crystal	case	theory	remark	net s spin on the atom (in its PAW sphere) [electrons]	net p spin on the atom (in its PAW sphere) [electrons]	net d spin on the atom (in its PAW sphere) [electrons]
amorphous InGaZnO4 with a low mass density of 4.75 g cm⁻³	In atom (neighbours O at 2.06, 2.07, 2.08 and 2.10 Å; nearest metal Zn at 3.01 Å; 3.78 Å from the defect) at an O vacancy holding one H (charge 0; as H on metal; the missing O was bonded to 1 Ga and 3 Zn; nearest metals Ga at 1.6 Å, Zn at 1.8 Å, Zn at 2.2 Å, Zn at 3.7 Å and Zn at 3.8 Å)	DFT (r2SCAN)	a learned potential made the glass; this form is never the stable one in HSE06	0.006	0.003	0.000